First-principles data

Zr4S2Te5Se (space group P1) by HSE06+D3(BJ) (remark: doubtful: it includes the strain energy of another functional's geometry) => alloy formation enthalpy from the Cm parent compounds Zr2SSe3 and Zr2STe3 1.747 meV per atom